Simulation summary

When VBO4 (space group P3121) (element: V) is calculated with PBEsol, harmonic, the minimum PBEsol ω_opt at Γ (< 0 if imaginary) is 44 cm^-1, the ω_max(Γ) (PBEsol, no NAC) is 1115 cm^-1, the minimum phonon wavenumber over wave vectors that double the unit cell (DFT-PBEsol, negative when imaginary) is 39 cm^-1, the PBEsol frequency of the most unstable phonon mode (negative, or 0 if no mode is unstable) is 0 cm^-1, the upper edge of the PBEsol phonon spectrum is 1127 cm^-1 and the ⟨ωph⟩ from PBEsol is 522 cm^-1. We ran PBEsol, harmonic on CaPr2YZn2 (space group P4/mmm) (element: Ca) and found that its minimum PBEsol ω_opt at Γ (< 0 if imaginary) is 55 cm^-1, its ω_max(Γ) (PBEsol, no NAC) is 145 cm^-1, its minimum phonon wavenumber over wave vectors that double the unit cell (DFT-PBEsol, negative when imaginary) is 22 cm^-1, its PBEsol frequency of the most unstable phonon mode (negative, or 0 if no mode is unstable) is 0 cm^-1, its upper edge of the PBEsol phonon spectrum is 181 cm^-1 and its ⟨ωph⟩ from PBEsol is 105 cm^-1. We ran PBEsol, harmonic on Re3Ni (space group #221) (element: Ni) and found that its minimum PBEsol ω_opt at Γ (< 0 if imaginary) is 125 cm^-1, its ω_max(Γ) (PBEsol, no NAC) is 213 cm^-1, its minimum phonon wavenumber over wave vectors that double the unit cell (DFT-PBEsol, negative when imaginary) is 92 cm^-1, its PBEsol frequency of the most unstable phonon mode (negative, or 0 if no mode is unstable) is 0 cm^-1, its upper edge of the PBEsol phonon spectrum is 235 cm^-1 and its ⟨ωph⟩ from PBEsol is 156 cm^-1. We ran PBEsol, harmonic on Ba4In10Sn13 (space group #217) (element: Ba) and found that its minimum PBEsol ω_opt at Γ (< 0 if imaginary) is 12 cm^-1, its ω_max(Γ) (PBEsol, no NAC) is 186 cm^-1, its minimum phonon wavenumber over wave vectors that double the unit cell (DFT-PBEsol, negative when imaginary) is 13 cm^-1, its PBEsol frequency of the most unstable phonon mode (negative, or 0 if no mode is unstable) is 0 cm^-1, its upper edge of the PBEsol phonon spectrum is 186 cm^-1 and its ⟨ωph⟩ from PBEsol is 92 cm^-1. We ran PBEsol, harmonic on Sc2Co (space group #140) and found that its minimum PBEsol ω_opt at Γ (< 0 if imaginary) is 99 cm^-1, its ω_max(Γ) (PBEsol, no NAC) is 251 cm^-1, its minimum phonon wavenumber over wave vectors that double the unit cell (DFT-PBEsol, negative when imaginary) is 52 cm^-1, its PBEsol frequency of the most unstable phonon mode (negative, or 0 if no mode is unstable) is 0 cm^-1, its upper edge of the PBEsol phonon spectrum is 254 cm^-1 and its ⟨ωph⟩ from PBEsol is 157 cm^-1. When Zr2BeGeTe (space group #187) (element: Ge) is calculated with PBEsol, harmonic, the minimum PBEsol ω_opt at Γ (< 0 if imaginary) is 138 cm^-1, the ω_max(Γ) (PBEsol, no NAC) is 612 cm^-1, the minimum phonon wavenumber over wave vectors that double the unit cell (DFT-PBEsol, negative when imaginary) is 87 cm^-1, the PBEsol frequency of the most unstable phonon mode (negative, or 0 if no mode is unstable) is 0 cm^-1, the upper edge of the PBEsol phonon spectrum is 645 cm^-1 and the ⟨ωph⟩ from PBEsol is 241 cm^-1. We ran PBEsol, harmonic on CrB2 (chromium diboride) (space group #166) and found that its minimum PBEsol ω_opt at Γ (< 0 if imaginary) is 279 cm^-1, its ω_max(Γ) (PBEsol, no NAC) is 1062 cm^-1, its minimum phonon wavenumber over wave vectors that double the unit cell (DFT-PBEsol, negative when imaginary) is 158 cm^-1, its PBEsol frequency of the most unstable phonon mode (negative, or 0 if no mode is unstable) is 0 cm^-1, its upper edge of the PBEsol phonon spectrum is 1109 cm^-1 and its ⟨ωph⟩ from PBEsol is 550 cm^-1. When YPdGa6 (space group #123) (element: Y) is calculated with PBEsol, harmonic, the minimum PBEsol ω_opt at Γ (< 0 if imaginary) is 38 cm^-1, the ω_max(Γ) (PBEsol, no NAC) is 280 cm^-1, the minimum phonon wavenumber over wave vectors that double the unit cell (DFT-PBEsol, negative when imaginary) is -36 cm^-1, the PBEsol frequency of the most unstable phonon mode (negative, or 0 if no mode is unstable) is -36 cm^-1 and the upper edge of the PBEsol phonon spectrum is 288 cm^-1.